an O vacancy near the interface of amorphous Al2O3 on amorphous SiO2, 3.2 Å into the amorphous Al2O3 from interface 2, at a site bonded to 3 Al by HISS (remark: one site in one model; not converged with the cell's size; an unsure charge correction; a lower structure may be missing; the same calculation in HSE06 missed its lab check) → (+2/0) charge transition level above the VBM of amorphous Al2O3 4.36 eV